DFT results

SevenNet-l3i5 (machine-learned potential) run on orthorhombic Ag2CuSn [Pmm2], +2% strain applied along the [010] axis finished: elastic strain energy = 0.614 meV per atom, uniaxial normal stress (compression negative) = 0.510 GPa
PW91 run on tetragonal Zn4TeSe2S [P-42m] finished: calculated smallest valence-to-conduction band gap at the same k-point = 1.009 eV